We ran DFT (PBEsol) on Na6SO5 (space group P3) and found that its static relative permittivity is 7.0.

When yttrium substituting for hafnium (next to 6 Se) in HfTaSe3Te (space group No. 6) (dopant: Y, 12.5%) is calculated with optB86b-vdW (remark: doubtful: the cells may differ in a second way, such as a distortion that only some of them made, so their differences needn't come from the stated change), the N(E) within ~0.4 eV of EF is 0.355 states/eV per atom.

We ran AM05 on gallium substituting for silicon (site 2 of 2) in NbSiC2 (space group No. 156) (dopant: Ga, 25%) and found that its N(E) within ~0.4 eV of EF is 0.282 states/eV per atom.

We ran r2SCANh on Al2Ga4P3As3 (space group No. 8) (remark: doubtful: it includes the strain energy of another functional's geometry) and found that its mixing enthalpy with respect to P3m1 Ga2PAs and P3m1 Al2PAs is 2.697 meV/atom.